{"formula": "hexagonal lanthanum sesquioxide", "sg": "No. 164", "case": "nearest-neighbor N_O–Va_O pair, charge 0, spin 1/2, on the O site with 6 La at a mean 2.73 Å and the O site with 4 La at a mean 2.39 Å, about Cs symmetry, nucleus: La with 6 O at 2.30 to 2.71 Å, 3.91 Å from the atom with the most spin, mean of 2 alike", "xc": "PBEsol on HSE06 geometries", "remark": "the isotropic part lacks core polarization", "isotropic ¹³⁹La hyperfine coupling a [MHz]": 154, "axial ¹³⁹La hyperfine coupling b (A∥ = a + 2b) [MHz]": 22.2}